First-principles data

Task: estimate the GGA-PBE result for AlGaN2 (Cm, #8).
Answer: unit cell dimension a 11.66 Å, b-axis lattice constant 3.175 Å, unit cell dimension c 5.494 Å, mass density 4.618 g cm⁻³, mean nearest-neighbor separation 1.920 Å and cell angle beta (conventional cell) 118.1 degrees

Task: estimate the GGA-PBEsol result for Pb substituting for Al in InAlPSb (P3m1) (1 in 9).
Answer: unit cell dimension a 4.287 Å, unit cell dimension c 6.977 Å, average bond length at the dopant site (4 nearest neighbors) 2.820 Å and per-atom volume change ΔV/V0 2.023 %